triclinic C34H22F4 [P-1]
functional: r2SCAN+rVV10
mean Bader basin volume (C): 10.7 Å³
mean Bader basin volume (H): 6.6 Å³
mean Bader basin volume (F): 16.1 Å³